First-principles data

| Formula | Symmetry | Method | Result |
|---|---|---|---|
| Br4KTl3 | Cmmm, no. 65 | r²SCAN+rVV10 | K–Br nearest-neighbor distance 3.26 Å; Tl–Br nearest-neighbor distance 3.29 Å |
| LN-type zinc metastannate | - | r²SCAN | G 84.2 GPa; E-modulus 221 GPa; Poisson's ratio σ 0.31; D_calc 6.86 g/cm3; K 193 GPa; elastic anisotropy index Aᵁ 0.06 |